The recoil ejection of GeF from the surface of initially bare Ge(100), with buckled dimers (p(2×2)), then modified (added HF: 1.6 per nm²) (kick along the outward normal to the group GeF as a whole, which has 3 Ge-Ge bonds to the surface and whose Ge lies 1.68 Å below the highest atom, 1.28 nm² cell at 0 K, one trajectory after a recoil of 6.676 eV) was studied in r2SCAN molecular dynamics, where its normal translational energy of GeF at t = 14.8 fs equals 5.86 eV, its normal translational energy of GeF at t = 29.8 fs equals 4.35 eV, its normal translational energy of GeF at t = 47.8 fs equals 3.26 eV, its normal translational energy of GeF at t = 67.3 fs equals 2.63 eV, its normal translational energy of GeF at t = 89.8 fs equals 2.07 eV and its normal translational energy of GeF at t = 115.3 fs equals 1.55 eV.